Computed values

Calculations on the reaction O-H* + O-Fe(C5H5)* → (O)2Fe* + CpH (later ligand exchange; following O-H* + FeCp2 → O-Fe(C5H5)* + CpH; the grafted Fe is bonded to one O and one OH of the surface) on amorphous SiO$_2$ surface with an OH density of 4.1 nm⁻² (surface cell area 1.45 nm²) with r²SCAN+rVV10 (remark: this method missed its lab check on barriers; a spin crossing wasn't calculated; a structure isn't fully relaxed; may be largely strain; one patch of a glass that a learned potential made; the path was followed in a higher electronic state) yield an activation energy barrier (E$_a$) of 1.56 eV, a reverse barrier from the adsorbed products of 1.75 eV and an E$_a$,overall incl. desorption (largest energy increase from any state to a later one) of 1.56 eV.